DFT results

Calculations on OsSbSe [P21/c] with HSEsol yield a calculated E_gap of 1.83 eV.

With GW (G0W0 from PBE), we obtain for ordered TiNiSi0.25Ge0.75 [P-43m] a calculated E_gap of 1.02 eV.